When K3W4O12 (space group Im-3m) is calculated with PBE, the electronic density of states near the Fermi level (within about 0.4 eV) is 0.184 states/eV per atom.